compound  space group  theory  result
SrRh2P4 (strontium rhodium phosphide)  I4/mmm  r²SCAN  net magnetic moment μ 0.00 Bohr magnetons per atom
CuAl2-type NiZr2  -  GGA-PBEsol  line resistivity at 8 nm linewidth and 300 K (square cross-section) 79.1 μΩ·cm
Ba2PdZn intermetallic  Amm2  GGA-PBEsol  electron-phonon-coupling-weighted log-average phonon energy 6.9 meV; twice the first moment of the Eliashberg function α²F(ω) 28 meV²
GaSrSiH  P3m1  HSE  calculated minimum direct energy gap 1.73 eV; crystallographic density Dx 4.12 g/cm^3; ΔE vs. competing phases -17 meV per atom